DFT results

trigonal Cd2SeS [#156], (11-20) slab, terminated by Cd2SeS over Cd2SeS by r²SCAN+rVV10 -> change in distance of the outermost Se atoms from the slab midplane on relaxation 0.34 Å, change in distance of the outermost S atoms from the slab midplane on relaxation -0.01 Å
GeSe2 [Fdd2], Ga on Ge's site, site 8a at 0 0 0, in the growth that favours it most by r²SCAN+rVV10 with HSE06 band edges (remark: further charges may be stable) -> defect formation energy ΔH_D,q (q = 0, E_F = E_V) 0.83 eV, defect formation energy ΔH_D,q (q = -1, E_F = E_V) 1.59 eV
hexagonal Er3CuSnS7 [#173], substitutional vanadium impurity at the tin site by r²SCAN with HSE06 band edges -> full width at half maximum of the emission band at 300 K for electron capture at charge 0 0.37 eV
ZnTe [F-43m], (100) surface, ending in half a plane of Zn over Te by r²SCAN+rVV10 -> mean of the two principal surface stresses (tension positive) -0.1 N/m
alpha-aluminum(III) oxide, Cr_Al center by HSE (remark: further charges may be stable) -> luminescence band width at 300 K for capture of a hole by the defect with charge -1 0.87 eV
hexagonal chromium(III) nitride [#187], (0001) slab, terminated by half a layer of N over Cr by r²SCAN -> mean of the two principal surface stresses (tension positive) 1.3 N/m
cubic InGa7As8 [#216], (100) slab, terminated by half a layer of Ga over 4 As by r²SCAN -> change in distance of the outermost Ga atoms from the slab midplane on relaxation -1.16 Å
Co0.5Cu1.5MnSn [#225], random substitutional alloy by r²SCAN -> ΔH_mix 4.2 meV/atom, regular-solution interaction parameter 0.045 eV per shared site, total spin moment per atom 1.18 Bohr magnetons per atom, ρ_calc 8.53 g cm⁻³, deviation from Vegard's law, (V − V_Vegard)/V_Vegard 0.5 %
orthorhombic zirconium trisulphide [#63], small electron polaron by r²SCAN+rVV10 (remark: no self-trapped carrier was found) -> self-trapping energy 0.00 eV
Ca2Cu6P5 [I4/mmm], (101) surface, ending in Cu over P, P, Cu and Ca by r²SCAN -> specific surface energy 0.99 J m⁻²
cubic Ti6Ga2C [#225], (111) slab, terminated by Ti3Ga over C by r²SCAN -> mean of the two principal surface stresses (tension positive) 1.8 N/m
diamond-cubic germanium, nearest-neighbor Sn_Ge–Ga_Ge pair by HSE -> magnetic moment (q = -1) 0 μB